Crystal, Symmetry, Case, Functional, "d_min(Mn–S), q = -2 [Å]", Mn dopant offset from the lattice site at q = -2 [Å]
2H-MoS2, P63/mmc, Mn on Mo's site, HSE06 hybrid DFT, 2.31, 0.01